Simulation summary

At the PET-OMat-S (machine-learned potential) level, MoW₂Si₆ [C222, no. 21] (+2.4% isotropic strain within the (100) plane) (remark: without LO-TO splitting) shows a highest phonon wavenumber at q = 0 (without LO–TO splitting) of 387 cm-1. At the RPBE level, Zr₂LaKO₆ [I-42m, no. 121] (+4.5% isotropic strain within the (100) plane) shows a calculated direct band gap of 3.561 eV. According to MACE-MPA-0 (machine-learned potential), PbBaP [P-6m2, no. 187] has a volume per atom of 32.0 A^3/atom. According to PBE, CuSc₂GeN₄ [P-6m2, no. 187] has a density of states N(E) averaged over approximately E_F ± 0.2 eV of 0.444 states/eV per atom. According to PBEsol, ordered Hf₀.₅Ti₀.₅Se₂ [P2₁/c, no. 14] (at 6 GPa) has a density of states N(E) averaged over approximately E_F ± 0.4 eV of 0.262 states/eV per atom and a H − H(R-3m) of -97.48 meV per atom. According to PBEsol, NiPt₂Co [Pmmm, no. 47] has a density of states N(E) averaged over approximately E_F ± 0.2 eV of 1.173 states/eV per atom, a mean Fermi speed of 3.031 10⁵ m/s, an electron spin polarization in an energy window around E_F of -55.85 % and a max. atomic spin moment m_s of 1.991 μB. According to optB88-vdW, macedonite (PTO) (+1% isotropic strain within the (110) plane) has a harmonic average of the effective mass of holes over crystal directions of 0.528 m₀, an energy relative to the unstrained structure of 1.277 meV per atom and an average in-plane stress (σ_xx + σ_yy)/2 (tensile > 0) of 1.823 GPa. According to HSE06, ScSbSe₂Te [R3m, no. 160] has a calculated direct band gap of 1.046 eV. Experiment gives NiAl (Pm-3m) a C44 of 116.8 GPa (single crystal). According to PBE, B2 NiAl [Pm-3m] has a C13 of 138.9 GPa, a C33 of 203.0 GPa and a C44 of 117.9 GPa. According to PET-OMAD-S (machine-learned potential), YSc2In3N6 [C2/m] (+0.8% uniaxial strain along [010]) has a volume per atom of 12.5 A^3/atom. According to LDA, TaPbAsO₆ [P312, no. 149] has a calculated band-gap energy of 1.35 eV. At the MACE-MPA-0 (machine-learned potential) level, Pt8Ge3Si [Pmm2] (remark: doubtful: it relaxed to a cell whose proportions differ from the given one's by over 8%) shows a volume per atom of 15.5 A^3/atom. At the PBE level, V₂BiLaO₈ [I-4m2, no. 119] (remark: doubtful) shows a harmonic average of the effective mass of holes over crystal directions of 4.606 m₀. At the r2SCAN level, Hf₈N₅ [P-4m2, no. 115] (under uniaxial strain of +1.2% in the [001] direction) shows an average strain perpendicular to the loading direction of -0.272 %. According to PET-OMat-S (machine-learned potential), ordered ZnS₀.₅Se₀.₅ [Cm, no. 8] has a volume per atom of 21.9 A^3/atom. In experiments on Rb2SiF6 (Fm-3m), the refractive index is 1.3534 (at 589 nm). According to PBEsol, Rb2SiF6 [Fm-3m] has a lowest q = 0 optical phonon frequency ν_opt (minus sign if imaginary) of 68.89 cm-1, a mean electronic dielectric constant ε_∞ of 1.949, a mean long-wavelength refractive index of 1.396 and a Δn (n_e − n_o) of 0.000. According to LDA, AlB5N6 [Amm2] (at 1.5 GPa) has a m_e* of 0.54 m₀. According to PBE, Ir₆ZrCaSi₄ [P6/mmm, no. 191] (at 9 GPa) has a calculated band-gap energy of 0.00 eV. According to PBE, GaAuBa₂O₄ [P4/mmm, no. 123] has a volume per atom of 17.3 A^3/atom. According to PBEsol, GaNbO4 [Pmc21] has an E_f of -2.23 eV per atom. At the SevenNet-l3i5 (machine-learned potential) level, alpha-titanium monoxide [C2/m, no. 12] (+2% isotropic strain within the (001) plane) shows an energy relative to the unstrained structure of 7.223 meV per atom and an average in-plane stress (σ_xx + σ_yy)/2 (tensile > 0) of 5.244 GPa. According to PBEsol, CaGeH₄ [P-6m2, no. 187] (remark: doubtful: it includes the strain energy of another functional's geometry) has an E_f of -0.06 eV per atom. At the PET-OMAD-S (machine-learned potential) level, ordered Hf₀.₂₅Zr₀.₂₅Ti₀.₅N [Cmmm, no. 65] shows a lowest q = 0 optical phonon frequency ν_opt (minus sign if imaginary) of 116.0 cm-1. According to RPBE, ordered Si₀.₅Sn₀.₅ [Cm, no. 8] has a volume per atom of 28.5 A^3/atom.